First-principles data

ZnO, Na–Cu complex (Na_Zn–Cu_Zn), charge -1, spin 1/2, about Cs symmetry, nucleus: Na with 4 O at 2.18 to 2.22 Å, part of the defect, 3.11 Å from the atom with the most spin; PBEsol on HSE06 geometries; ²³Na quadrupolar coupling constant CQ: -0.47 MHz; Voronoi atomic spin population ρ: 0.003 electrons